Calculated properties

PET-MAD-S 1.6 (machine-learned potential) predicts that RuBi4I2 (I4/m) (remark: doubtful: it includes the strain energy of another functional's geometry) has an enthalpy of formation of -0.3 eV atom⁻¹.

PBEsol predicts that CuGa₂PSe₂ (I-4m2) has an enthalpy of formation of -0.4 eV atom⁻¹.

HSE06 gives GeHf₂C₂Sn (I-4m2) an enthalpy of formation of 0.4 eV atom⁻¹.

GAM predicts that In₇PN₄Sb₂ (R3m) (remark: doubtful: it includes the strain energy of another functional's geometry) has an enthalpy of formation of 0.4 eV atom⁻¹.

r²SCAN predicts that cubic TiAl₃ has an enthalpy of formation of -0.4 eV atom⁻¹. In the lab, TiAl3 (I4/mmm) shows a formation enthalpy of -34 kcal/mol.

PET-OMat-S (machine-learned potential) gives the Ru-Ni-Cu compound Ru₃Ni₂Cu (P4mm) an enthalpy of formation of 0.2 eV atom⁻¹.

r²SCAN gives SnSb (Pmna) an enthalpy of formation of 0.2 eV atom⁻¹.

SCAN+rVV10 gives cubic CaRuO₃ an enthalpy of formation of -2.0 eV atom⁻¹.

vdW-DF3-opt1 predicts that Cu₂BiSbS₂Cl₄ (Amm2) (remark: doubtful: it includes the strain energy of another functional's geometry) has an enthalpy of formation of -0.7 eV atom⁻¹.

r2SCAN+D3(BJ) predicts that C₃H₃BrN₂O₃ (P2₁/m) has an enthalpy of formation of -0.1 eV atom⁻¹.

r²SCAN predicts that the Ca-Cu-Mg-Zn compound Ca₃Cu₇MgZn (R-3m) (R-3m site ordering, fraction of unlike pairs = 100%) has an enthalpy of formation of -0.1 eV atom⁻¹.

BEEF-vdW predicts that the tantalum molybdenum silicide Ta₂MoSi₂ (P4/mbm) has an enthalpy of formation of -0.5 eV atom⁻¹.

AM05 gives the W-Mo-Ni compound W₂Mo₃Ni (Cm) (remark: doubtful: it includes the strain energy of another functional's geometry) an enthalpy of formation of 0.3 eV atom⁻¹.

r²SCAN predicts that AuAl3In2Se8 (P-4) has an enthalpy of formation of -0.8 eV atom⁻¹.

r²SCAN predicts that Ba2Ca2Sb2Se (I4/mmm) has an enthalpy of formation of -1.5 eV atom⁻¹.

HSE06 gives TaSi3CGe3 (P3m1) (remark: doubtful: it includes the strain energy of another functional's geometry) an enthalpy of formation of 0.2 eV atom⁻¹.

r²SCAN predicts that Cr2Hf2C3 (R3m) has an enthalpy of formation of -0.4 eV atom⁻¹.

PBEsol predicts that the Y-Au-Ir compound Y₂AuIr (Fm-3m) has an enthalpy of formation of -0.8 eV atom⁻¹.

LAK gives the ruthenium zinc silicide Ru₃ZnSi₂ (P4/mmm) (remark: doubtful: it includes the strain energy of another functional's geometry) an enthalpy of formation of -0.5 eV atom⁻¹.

r²SCAN predicts that the Sc-Ti-Cr-Al compound Sc₂Ti₂CrAl₃ (I-4m2) has an enthalpy of formation of -0.3 eV atom⁻¹.

rVV10 gives CSe2 (Pnma) an enthalpy of formation of 0.7 eV atom⁻¹.

r2SCAN+D4 gives Al2SbAs (R-3m) (remark: doubtful: it includes the strain energy of another functional's geometry) an enthalpy of formation of -0.1 eV atom⁻¹.

r2SCAN+D3(BJ) gives the strontium chloride SrCl₂ (P-3m1) an enthalpy of formation of -2.8 eV atom⁻¹. In experiments on SrCl2 (Fm-3m), the formation enthalpy is -828.4 kJ/mol (298 K).

PBEsol predicts that InGa₃As₂P₂ (Pmm2) has an enthalpy of formation of -0.3 eV atom⁻¹.

PET-OMat-S (machine-learned potential) gives Nd₃GeN (Pm-3m) an enthalpy of formation of -0.9 eV atom⁻¹.

MACE-MPA-0+D3(BJ) (machine-learned potential) gives the silver mercury sulfide AgHgS (Ima2) an enthalpy of formation of 0.0 eV atom⁻¹.

SG4 predicts that the Ru-Zn-Ga compound Ru₄ZnGa₅ (P4/mmm) has an enthalpy of formation of -0.3 eV atom⁻¹.

vdW-DF-cx gives the Zr-Ag-In-Sn compound Zr₂Ag₂In₃Sn (Fmmm) (remark: doubtful: it includes the strain energy of another functional's geometry) an enthalpy of formation of -0.3 eV atom⁻¹.

HSE06 predicts that Rb3NaAu2P2 (Pm) has an enthalpy of formation of -0.5 eV atom⁻¹.

SevenNet-l3i5 (machine-learned potential) gives In₇P₄As₃ (R3m) (R3m site ordering, fraction of unlike pairs = 29%) an enthalpy of formation of -0.2 eV atom⁻¹.

r2SCAN-L predicts that the Mg-Ni-Li compound Mg₂NiLi (Fm-3m) has an enthalpy of formation of -0.1 eV atom⁻¹.

PET-MAD-S 1.6 (machine-learned potential) gives Ba₄BiTe₂I (I4/mmm) an enthalpy of formation of -1.9 eV atom⁻¹.